First-principles data

| Compound | Space group | Case | Method | Remark | ΔEf [eV] |
|---|---|---|---|---|---|
| SrPt2Cd4 | P42/mnm | neutral vacancy on the Sr sublattice, 28-atom supercell, elemental reference states | MS-PBEl | doubtful: it includes the strain energy of another functional's geometry | 3.66 |
| Y2ZrZn3 | P-3m1 | neutral vacancy on the Y sublattice, 36-atom supercell, elemental reference states | r²SCAN+SOC | - | 2.16 |